When the reaction Ru(dmbd)(CO)3* → Ru(CH3C(CH)C(CH2)CH3)(CO)3* + H* on Ru(10-15) (dmbd: 2,3-dimethylbutadiene) is calculated with harmonic transition-state theory on RPBE//rev-vdW-DF2 (remark: it probably has a faster way to split), the lg(k_fwd/s⁻¹) at 200 °C is -0.3, the lg(k_fwd/s⁻¹) at 300 °C is 2.1, the lg(k_fwd/s⁻¹) at 400 °C is 3.9, the log10 of the reverse rate constant in s⁻¹ at 300 °C, per site at unit coverages is -13.9 and the log₁₀ of the surface reaction probability per collision from the gas phase at 300 °C is -6.6.

We ran harmonic transition-state theory on optB88-vdW//rev-vdW-DF2 on the reaction NH2NH* → NH2* + NH* on Mo(110) (remark: the same calculation in rev-vdW-DF2 missed its lab check on barriers) and found that its lg(k_fwd/s⁻¹) at 200 °C is 10.2, its lg(k_fwd/s⁻¹) at 300 °C is 10.8, its lg(k_fwd/s⁻¹) at 400 °C is 11.3 and its log10 of the reverse rate constant in s⁻¹ at 300 °C, per site at unit coverages is -11.1.